S<sub>6</sub>Se<sub>2</sub>Sn<sub>3</sub>V in Cm, No. 8, neutral point defect Se<sub>Sn</sub> (next to 4 S and 2 Se), 24-atom supercell, referenced to the pure elements by r2SCAN+D3(BJ)-ATM (remark: doubtful: it includes the strain energy of another functional's geometry) → E<sub>f</sub> 2.01 eV
Ni in R-3m, neutral Ni interstitial, 27-atom cell, from the pure elements by MEAM (force field) → E<sub>f</sub> 5.60 eV
Pt3SeS3Te2 in P3m1, neutral Li interstitial, 36-atom cell, from the pure elements by r²SCAN (remark: doubtful: it includes the strain energy of another functional's geometry) → E<sub>f</sub> -0.83 eV
Li6CuB4O10 in P1, neutral Cu-on-B antisite (site 2 of 4), 42-atom cell, from the pure elements by MACE-MPA-0 (machine-learned potential) → E<sub>f</sub> 6.35 eV
Al<sub>2</sub>Ta in Pnma, No. 62, neutral point defect V<sub>Al</sub> (site 1 of 2), in the tantalum-rich limit, using a cell of 24 atoms by HSE06 (remark: doubtful: it includes the strain energy of another functional's geometry) → E<sub>f</sub> 1.77 eV
CaO<sub>2</sub>Zn in Pnma, No. 62, neutral point defect V<sub>O</sub> (5-fold site), 32-atom supercell, referenced to the pure elements by SevenNet-l3i5 (machine-learned potential) → E<sub>f</sub> 4.15 eV
ordered Hf<sub>0.25</sub>Zr<sub>0.75</sub>P in P3m1, No. 156, neutral point defect V<sub>P</sub> (site 2 of 4), 32-atom supercell, referenced to the pure elements by PBEsol → E<sub>f</sub> 3.88 eV
YIrZn in Cmcm, neutral Y-on-Zn antisite, 36-atom cell, from the pure elements by HSE06 (remark: doubtful: it includes the strain energy of another functional's geometry) → E<sub>f</sub> 0.53 eV